At the r2SCAN+U level, CrCdKF₅ (Pmmm) shows a density of 3.34 g/cm³ and an energy above competing phases of 170 meV/atom.
At the r2SCAN+U+rVV10 level, CrRbCl₃ (I4/mcm) shows a density of 3.27 g/cm³, an energy above competing phases of -11 meV/atom and a states at Fermi level of 0.03 per eV per atom.
According to r2SCAN+U, CoCs₂O₃ (C2) has a density of 4.21 g/cm³ and an energy above competing phases of 90 meV/atom.
At the r²SCAN level, AlGaLa (P6̄m2) shows a density of 5.28 g/cm³, an energy above competing phases of -7 meV/atom, a cohesive energy of 4.15 eV/atom and a states at Fermi level of 0.50 per eV per atom.
At the r2SCAN+U level, Co₂As₂O₇ (R3) (spin polarisation off) shows a density of 4.63 g/cm³.
According to r2SCAN+U, CrYBa₂O₆ (Fm3̄m) has a density of 6.11 g/cm³ and an energy above competing phases of 96 meV/atom.
According to r²SCAN, OsGaSr₂O₆ (I4/m) has a density of 7.37 g/cm³, an energy above competing phases of -28 meV/atom and a cohesive energy of 5.46 eV/atom.
At the r2SCAN+U level, CoCuBi₄O₈ (P4cc) shows a density of 8.40 g/cm³ and an energy above competing phases of 14 meV/atom.
At the r²SCAN level, MgLi₂SiO₄ (I4̄2m) shows a density of 2.69 g/cm³, an energy above competing phases of 30 meV/atom and a cohesive energy of 5.40 eV/atom.
At the PBE level, TaMg₂N₃ (Imm2) shows a density of 7.06 g/cm³, an energy above competing phases of 25 meV/atom and a cohesive energy of 5.56 eV/atom.
At the PBE level, Be₇Se₂Br₁₀ (C222) shows a density of 3.82 g/cm³, an energy above competing phases of 58 meV/atom and a cohesive energy of 3.31 eV/atom.
According to r2SCAN+U, Pt₃CoO₆ (Cmmm) has a density of 10.99 g/cm³ and an energy above competing phases of -35 meV/atom.
At the r²SCAN level, ZrBa₂TeO₆ (R3̄) shows a density of 6.35 g/cm³, an energy above competing phases of 147 meV/atom and a cohesive energy of 5.61 eV/atom.
At the r2SCAN+rVV10 level, BaFeO2F (P63/mmc) shows a density of 6.05 g/cm³, an energy above competing phases of 32 meV/atom and a cohesive energy of 5.52 eV/atom.
At the HSEsol level, TaTlSe₃ (P6₃mc) shows a density of 7.77 g/cm³ and an energy above competing phases of 69 meV/atom.
According to r2SCAN+rVV10, SnInTlTe₄ (I4̄) has a density of 6.01 g/cm³, an energy above competing phases of 74 meV/atom and a cohesive energy of 2.92 eV/atom.
At the r2SCAN+rVV10 level, MgLiN (P4/nmm) shows a density of 2.31 g/cm³, an energy above competing phases of 105 meV/atom and a cohesive energy of 3.45 eV/atom. As measured, MgLiN (antifluorite type) has a density of 2.41 g/cm³.
At the r2SCAN+U level, Ti₅Be₂O₁₂ (P2/m) shows a density of 3.93 g/cm³ and an energy above competing phases of 90 meV/atom.
At the r2SCAN+rVV10 level, Cs₂PoCl₆ (P3̄m1) shows a density of 4.01 g/cm³, an energy above competing phases of -87 meV/atom and a cohesive energy of 3.02 eV/atom. Experiment gives Cs2PoCl6 (face-centered cubic, Fm-3m) a density of 3.82 g/cm³.
According to r²SCAN, GaRhNbLi (F4̄3m) has a density of 7.97 g/cm³, an energy above competing phases of -72 meV/atom and a cohesive energy of 4.65 eV/atom.
According to r²SCAN, KAcPd2O4 (P4/mmm) has a density of 7.42 g/cm³, an energy above competing phases of 55 meV/atom and a cohesive energy of 4.72 eV/atom.
At the r2SCAN+rVV10 level, AlMn₂RbO₆ (Cm) shows a density of 3.80 g/cm³, an energy above competing phases of 9 meV/atom and a cohesive energy of 5.29 eV/atom.
According to r²SCAN, BiTlF₆ (P6̄) has a density of 7.78 g/cm³ and a cohesive energy of 3.49 eV/atom.
According to PBE, ScYO₃ (R3̄) has a density of 4.56 g/cm³, an energy above competing phases of 62 meV/atom and a cohesive energy of 7.04 eV/atom. Experimentally, ScYO3 (perovskite, Pnma) has a density of 4.931 g/cm³ (from unit-cell volume).